DFT (PBEsol) predicts that ordered Ba0.5Sr0.5HfO3(100) surface (space group I-42m) (film 11.6 angstroms in thickness) has a surface energy of 1.31 J/m². PW91 gives the (100) surface of Ti2CoNiSi2 (space group Pmn21) (5.5 Å film) (remark: doubtful: it includes the strain energy of another functional's geometry) a surface energy of 2.60 J/m². PET-MAD-S 1.6 (machine-learned potential) predicts that the (11-20) surface of WMoC (space group P3m1) (4.6 Å film) has a surface energy of 3.35 J/m². optB86b-vdW predicts that the (11-20) surface of FeNiTe2 (space group P-3m1) (7.8 Å film) (remark: doubtful: it includes the strain energy of another functional's geometry) has a surface energy of 0.72 J/m². DFT (PBE) gives NiPdGeSi(110) surface (space group Pmm2) (film 9.3 angstroms in thickness) a surface energy of 0.72 J/m². DFT (PBEsol) predicts that monoclinic HfO2(010) surface (space group P21/c) (film 10.3 angstroms in thickness) has a surface energy of 2.75 J/m². DFT (PBEsol) predicts that TiSiGe(100) surface (space group C2/m) (film 13.7 angstroms in thickness) has a surface energy of 1.60 J/m². PET-OMat-S (machine-learned potential) predicts that the (10-11) surface of Al2S3 (space group R-3c) (7.5 Å film) has a surface energy of 0.09 J/m². MACE-MPA-0 (machine-learned potential) predicts that Sn3Ce(111) surface (space group Pm-3m) (film 5.4 angstroms in thickness) has a surface energy of 0.66 J/m². DFT (PBE) gives Zr2N(100) surface (space group P42/mnm) (film 8.1 angstroms in thickness) (remark: doubtful: it includes the strain energy of another functional's geometry) a surface energy of 2.39 J/m². PET-OMat-S (machine-learned potential) gives t-Te(0001) surface (film 4.0 angstroms in thickness) a surface energy of 0.31 J/m². DFT (PBEsol) predicts that PtZrGe2(100) surface (space group Pmn21) (film 6.1 angstroms in thickness) has a surface energy of 1.34 J/m². DFT (r2SCAN) gives the (010) surface of SnSiO4 (space group Cmmm) (13.0 Å film) (remark: doubtful: it includes the strain energy of another functional's geometry) a surface energy of 1.45 J/m². optB88-vdW predicts that Bi2ZrSr(11-20) surface (space group R-3m) (film 6.5 angstroms in thickness) (remark: doubtful: it includes the strain energy of another functional's geometry) has a surface energy of 0.83 J/m². SevenNet-l3i5 (machine-learned potential) predicts that the (11-20) surface of Al5P2As3 (space group R3m) (8.0 Å film) has a surface energy of 0.74 J/m². PBE+U gives CuO(101) surface (space group P42/mmc) (film 7.7 angstroms in thickness) (remark: doubtful: it includes the strain energy of another functional's geometry) a surface energy of 0.87 J/m². PBE+D3(BJ) gives α-cristobalite GeO2(001) surface (space group P41212) (film 9.1 angstroms in thickness) a surface energy of 1.58 J/m². DFT (PBE) gives beta-CsCl(001) surface (film 10.3 angstroms in thickness) (remark: doubtful: it includes the strain energy of another functional's geometry) a surface energy of 0.08 J/m². PET-OMat-S (machine-learned potential) predicts that fluorite-type CuAl2(110) surface (film 4.1 angstroms in thickness) has a surface energy of 1.22 J/m². PET-OMAD-S (machine-learned potential) gives SrI2(100) surface (space group Pnma) (film 18.9 angstroms in thickness) a surface energy of 0.08 J/m². DFT (PBE) predicts that ordered Ga0.5Al0.5N(100) surface (space group Pmn21) (film 9.5 angstroms in thickness) has a surface energy of 1.93 J/m². PET-OMat-S (machine-learned potential) predicts that the (010) surface of RhMnS4 (space group P21/c) (8.2 Å film) has a surface energy of 0.80 J/m². optB88-vdW predicts that ordered In0.5Al0.5Sb(11-20) surface (space group P3m1) (film 8.9 angstroms in thickness) has a surface energy of 0.47 J/m². PBE+D3(BJ) gives Na3Cl2Br(11-20) surface (space group P-6m2) (film 8.0 angstroms in thickness) (remark: doubtful: it includes the strain energy of another functional's geometry) a surface energy of 0.38 J/m².